Simulation summary

formula, theory, Si-P bond length to the leaving ligand in the reactant [angstrom], overall Wiberg-Mayer bond order between the leaving ligand and the rest of the complex, compliance-based force constant of the bond that breaks [N/m], "Σq_Bader over the atoms of the leaving ligand, reactant state [e]", electronic dissociation energy to frozen fragments [kJ mol⁻¹]
the gas-phase reaction SiCl2(PMe3) → SiCl2 + PMe3, PBE0-D3(BJ), 2.363, 0.77, 106, 0.14, 161
gas-phase reaction SiH2(PH3) → SiH2 + PH3, PBE0-D3(BJ), 2.290, 0.89, 126, -0.03, 141